- Eu$_3$Ti$_2$O$_5$ (space group Immm): r²SCAN+U magnetic moment 2.16 μB per atom